First-principles data

Compound  Space group  Method  Remark  Heat of formation [eV/atom]  measured
La2Ag5Al  R-3m  PET-OMat-S (machine-learned potential)  -  -0.2  -
ordered Cd0.5Hg0.5S0.875Se0.125  Pm, no. 6  PBEsol  -  -0.4  -
Hg6S3Te2Se  P31m, no. 157  PBEsol  doubtful: it includes the strain energy of another functional's geometry  -0.1  -
W3Ta2CN4  Cm, no. 8  PET-MAD-S 1.6 (machine-learned potential)  -  -0.7  -
Nb2Mo2S3Se5  P3m1  r2SCAN  doubtful: it includes the strain energy of another functional's geometry  -0.9  -
CdHgSSe  P3m1  PBE  -  -0.4  -
TaZnO3  Pm-3m, no. 221  PBE  -  -1.9  -
HgZnH3F  Amm2, no. 38  PBE+D3  doubtful: it includes the strain energy of another functional's geometry  -0.2  -
ordered Ta1.5Nb1.5CN2  P-3m1, no. 164  MACE-MPA-0 (machine-learned potential)  -  -0.8  -
WMoSe4  P-3m1  vdW-DF-C09  doubtful: it includes the strain energy of another functional's geometry  -0.6  -
Sb4PI  P4mm, no. 99  r2SCAN  doubtful: it includes the strain energy of another functional's geometry  0.2  -
cadmium metastannate  Cm, no. 8  PBEsol  -  -1.4  -
Pd2Mg3  P-3m1  PBE  doubtful: it includes the strain energy of another functional's geometry  -0.5  -
Ga8Ni4Sr  I4/mmm, no. 139  PBE  -  -0.3  -
MnCd3S4  Pmm2, no. 25  MACE-MPA-0 (machine-learned potential)  -  -0.6  -
ordered GaSb0.25As0.75  P-43m, no. 215  PBE  -  -0.3  -
NbRb3S4  I-42m, no. 121  PBEsol  -  -1.2  -
cadmium chloride  P-4m2, no. 115  PET-OMAD-S+D3(BJ) (machine-learned potential)  -  -1.1  CdCl2 (R-3m): formation enthalpy = -389 kJ/mol, or -1.344 eV/atom (298 K)
Al2Sc3YN6  Cm, no. 8  PET-MAD-S 1.6 (machine-learned potential)  -  -1.8  -
Hg2PbSSe2  P-3m1, no. 164  r2SCAN  -  -0.3  -
Cd2As2O5  P-3m1, no. 164  PBE+D3(BJ)  -  -0.8  -
MoHfCN  P3m1, no. 156  LDA  -  -0.9  -
ordered GeS0.25Se0.5Te0.25  Pm, no. 6  optB88-vdW  -  -0.3  -
Al5As4Sb  R3m  MACE-MPA-0+D3(BJ) (machine-learned potential)  -  -0.3  -
NiCo2Fe  P4/mmm, no. 123  LDA  -  0.0  -
CdHg2ZnTe4  Pmm2  SevenNet-0 (machine-learned potential)  -  -0.3  -
ThSbS  P4/nmm, no. 129  r2SCAN  -  -1.6  -
Mn2PrCaO6  Pmn21, no. 31  PBE+U  -  -2.8  -
In2CdSe2Te2  Ama2, no. 40  MACE-MPA-0 (machine-learned potential)  -  -0.5  -
PdCoTe4  P2/m, no. 10  r2SCAN  doubtful: it includes the strain energy of another functional's geometry  -0.2  -
SnSSe  P21/m, no. 11  r2SCAN+rVV10  doubtful: it includes the strain energy of another functional's geometry  -0.5  -
SnHfSr2O6  P4/mmm, no. 123  PBE  -  -2.7  -